Simulation summary

Compound	Space group	Case	Theory	Remark	DOS within ~0.4 eV of E$_{F}$ [states/eV per atom]
SnSi2Ge3	P3m1	neutral Ge-on-Sn antisite, 24-atom cell	DFT (PBEsol)	doubtful	0.058